When Sr2Ni15Zn2 (space group R-3m) is calculated with r²SCAN, the volume magnetization μ_0M is 0.33 T and the Fermi-level spin polarization is -66 %. When Rb2CaGeI6 (space group Fm-3m) is calculated with r²SCAN+rVV10, the mean Rb Bader volume is 35.2 Å3, the mean Ca Bader volume is 14.0 Å3, the mean Ge Bader volume is 18.1 Å3 and the mean I Bader volume is 54.2 Å3. When Zr8Zn (space group I4/mmm) is calculated with r²SCAN, the volume-normalized absorption cross section of a small nanosphere in water (400–700 nm) is 15 μm²/μm³ and the volume-normalized absorption cross section of a small nanosphere in water (700–1350 nm) is 4.1 μm²/μm³. When Ag5AuZn4 (space group C2/m) is calculated with r²SCAN, the silver 4d occupation number per atom is 9.9, the Ag 4d-band center vs. E_F (occupied states) is -4.85 eV, the gold 5d occupation number per atom is 9.8, the Au 5d-band center vs. E_F (occupied states) is -5.11 eV, the zinc 3d occupation number per atom is 10 and the Zn 3d-band center vs. E_F (occupied states) is -7.81 eV. When Y6SnSe5 (space group C2/m) is calculated with r²SCAN+rVV10, the atomic volume is 25 Å^3/atom. We ran r²SCAN on Ca2Mg5Ag4 (space group Fmmm) and found that its unscreened Drude ħω_p is 5.02 eV, its unscreened plasma energy (minimum over polarisation directions) is 4.56 eV, its lowest-energy plasmon is 9.00 eV, its LSPR quality factor −ε′/ε″ (λ = 633 nm) is 1.6, its fraction of incident sunlight absorbed by an opaque specimen is 23 % and its visible light transmittance of a 10 nm film is 39 %. We ran r²SCAN on NiCuZn (space group C2/c) and found that its optical dielectric constant (real part, 633 nm) is -7.4 and its imaginary permittivity ε″ at 633 nm is 17. We ran r²SCAN on Sc3Rh5Pd2P2 (space group I4/mmm) and found that its ΔE_f is -1.0 eV per atom. When C7H8CuIN2O (space group P-1) is calculated with r²SCAN+rVV10, the avg. Bader charge (N) is -1.01 e, the avg. Bader charge (H) is 0.14 e, the avg. Bader charge (Cu) is 0.59 e, the avg. Bader charge (C) is 0.23 e, the avg. Bader charge (O) is -0.76 e and the avg. Bader charge (I) is -0.53 e. When Fe3Pd8 (space group C2/m) is calculated with r²SCAN, the C11 is 259 GPa, the C12 is 171 GPa, the C13 is 121 GPa, the C22 is 224 GPa, the C23 is 163 GPa and the C33 is 261 GPa. When Pd4Cu3Te (space group Fmmm) is calculated with r²SCAN, the avg. Bader charge (Pd) is -0.26 e, the avg. Bader charge (Cu) is 0.24 e and the avg. Bader charge (Te) is 0.32 e. We ran HSE on BaPtP2 (space group P2/m) and found that its computed bandgap energy is 0.0 eV. When NaEuPd4 (space group F-43m) is calculated with r²SCAN, the plasma frequency ω_p is 3.19 eV, the rms band velocity at the Fermi level is 2.59 ×10⁵ m/s, the ρλ is 18.0 ×10⁻¹⁶ Ω m² and the transport spin polarisation is -21 %. When YCuSi2 (space group P21/m) is calculated with r²SCAN, the absorptive part of the interband relative permittivity at 3 eV is 16 and the absorptive part of the interband relative permittivity at 5 eV is 8.8. We ran r²SCAN on Y3Pd3Al8 (space group C2/m) and found that its volume-normalized absorption cross section of a small nanosphere in water (400–700 nm) is 16 μm²/μm³ and its volume-normalized absorption cross section of a small nanosphere in water (700–1350 nm) is 4.6 μm²/μm³. We ran r²SCAN+rVV10 on Cs2DyLuS4 (space group P-3m1) and found that its absolute value of eQV_zz/h at the lutetium nucleus is 493 MHz and its highest nuclear quadrupole resonance frequency of lutetium is 106 MHz.